{"compound": "SnCd2Pb2Se5", "space_group": "R-3m, rhombohedral", "system": "R-3m ordering, 25% unlike pairs", "method": "hybrid DFT (HSE06)", "remark": "doubtful: it includes the strain energy of another functional's geometry", "relative energy vs. the R-3m ordering with 0% heteroatomic pairs [meV per atom]": 0.365}